First-principles data

- Zn$_{3}$HgSe$_{4}$ (Fmm2), Aem2 order: SevenNet-0 (machine-learned potential) formation energy per atom -0.58 eV/atom
- SnSb$_{2}$O$_{6}$ (P-31m): GGA-PBEsol formation energy per atom -1.47 eV/atom
- ZrV$_{3}$C$_{2}$N$_{2}$ (P-6m2): PET-OMat-S (machine-learned potential) formation energy per atom -0.70 eV/atom
- V$_{8}$FeCoZn$_{2}$ (I4/mmm): PET-OMat-S (machine-learned potential) formation energy per atom 0.01 eV/atom
- AuSi2 (Pbca): HSE (remark: doubtful: it includes the strain energy of another functional's geometry) formation energy per atom 0.14 eV/atom
- LaPdAl (P-6m2): MS-PBEl formation energy per atom -0.74 eV/atom
- In3Al2P5 (R-3m): GGA-PBEsol formation energy per atom -0.14 eV/atom
- NaIn$_{2}$LaP$_{2}$ (P-3m1): DFT-LDA (remark: doubtful: it includes the strain energy of another functional's geometry) formation energy per atom -0.35 eV/atom
- Fe5Pt4Pd (Pmmm): r²SCAN (remark: doubtful: it includes the strain energy of another functional's geometry) formation energy per atom -0.29 eV/atom
- In3Sn4 (C2/m): OFR2 (remark: doubtful: it includes the strain energy of another functional's geometry) formation energy per atom 0.09 eV/atom
- TaW$_{5}$Mo$_{4}$ (P4/mmm): DFT-LDA (remark: doubtful: it includes the strain energy of another functional's geometry) formation energy per atom -0.02 eV/atom
- Hf$_{2}$GaN (R3m): TM (remark: doubtful: it includes the strain energy of another functional's geometry) formation energy per atom -1.22 eV/atom
- Nb3TiC2Ge2 (P3m1): PET-MAD-S 1.6 (machine-learned potential) formation energy per atom -0.70 eV/atom
- MnPt$_{6}$Zn (P4/mmm): DFT-LDA (remark: doubtful: it includes the strain energy of another functional's geometry) formation energy per atom -0.26 eV/atom
- Sn$_{6}$CuTe$_{2}$ (P-62m): SG4 formation energy per atom -0.06 eV/atom
- PdCu$_{2}$Ag (P4/mmm): r²SCAN formation energy per atom -0.04 eV/atom